Computed values

formula, space group, functional, remark, energy of mixing from TaRh2 and TaNi2 in the Immm structure [meV/atom]
TaNiRh, C2, r²SCAN, doubtful: the cell and its end members may not have kept one structure, -45.64